Within PBEsol, gadolinium incorporated on the niobium sublattice in Cr3Si-type Nb₃Pt (1 in 24) is found to have a density of states within about 0.4 eV of the Fermi level of 1.028 states/eV per atom, a spin polarisation near the Fermi level of -0.55 %, a net spin moment of the cell of 6.75 μB and a largest spin moment on one atom of 6.873 μB.
Within revTPSS, a neutral Al vacancy in Ta2AlC MAX phase [P63/mmc] (32-atom cell) is found to have a density of states within about 0.4 eV of the Fermi level of 0.388 states/eV per atom.
A neutral tin antisite on the rhodium site (site 2 of 2) in Rh₄Sc₅Sn [P4/mmm, No. 123] (40-atom cell) was studied in r2SCAN+rVV10, where its density of states within about 0.4 eV of the Fermi level equals 0.444 states/eV per atom.
A neutral lanthanum antisite on the aluminum site (site 1 of 4) in Al₈La₃Sr [Cm, No. 8] (36-atom cell) was studied in MS0, where its density of states within about 0.4 eV of the Fermi level equals 0.523 states/eV per atom.
Zinc incorporated on the gallium sublattice (next to 1 Fe and 10 Ga) in FeGa₁₂Mn [Amm2, No. 38] (1 in 24) was studied in PBEsol (remark: doubtful: the cells may differ in a second way, such as a distortion that only some of them made, so their differences needn't come from the stated change), where its density of states within about 0.4 eV of the Fermi level equals 0.344 states/eV per atom.
Within HISS, Bi₈Ca₄Ni₃ [P4̄m2, No. 115] is found to have a density of states within about 0.4 eV of the Fermi level of 0.512 states/eV per atom.
Copper incorporated on the zinc sublattice in Rh₂TaZn [I4/mmm, No. 139] (1 in 8) was studied in r2SCAN+SOC, where its density of states within about 0.4 eV of the Fermi level equals 0.309 states/eV per atom.
Within LDA, a neutral tantalum-site vacancy (site 2 of 2) in NbS₈Ta₂W [Pmm2, No. 25] (24-atom cell) is found to have a density of states within about 0.4 eV of the Fermi level of 0.509 states/eV per atom.